Within r²SCAN, Y3Zn3Ga8 [Immm] is found to have an interband ε2 (3 eV) of 22 and an interband ε2 (5 eV) of 7.0.
Within r²SCAN, Sc4Ni2RhIn [R-3m] is found to have an interband ε2 (3 eV) of 11 and an interband ε2 (5 eV) of 10.
Sr2Pd3CuAs4 [P-4m2] was studied in r²SCAN, where its interband ε2 (3 eV) equals 5.7 and its interband ε2 (5 eV) equals 7.2.
Within r²SCAN, tetragonal Y2Cu2Al [P4/mbm, tetragonal] is found to have an interband ε2 (0.5 eV) of 69, an interband ε2 (0.75 eV) of 38, an interband ε2 (1 eV) of 36, an interband ε2 (1.25 eV) of 28, an interband ε2 (1.5 eV) of 17 and an interband ε2 (2 eV) of 15.
trigonal Ca6Mg2In [P-3m1, trigonal] was studied in r²SCAN, where its interband ε2 (3 eV) equals 4.1 and its interband ε2 (5 eV) equals 2.7.
rhombohedral Mg2Co3Cu [R-3m, rhombohedral] was studied in r²SCAN, where its interband ε2 (3 eV) equals 11 and its interband ε2 (5 eV) equals 5.8.
Within r²SCAN, monoclinic NbAl [P21/m, monoclinic] is found to have an interband ε2 (3 eV) of 21 and an interband ε2 (5 eV) of 9.4.
rhombohedral AgPd2Rh3Se8 [R3m, rhombohedral] was studied in r²SCAN, where its interband ε2 (0.5 eV) equals 43, its interband ε2 (0.75 eV) equals 16, its interband ε2 (1 eV) equals 13, its interband ε2 (1.25 eV) equals 18, its interband ε2 (1.5 eV) equals 16 and its interband ε2 (2 eV) equals 15.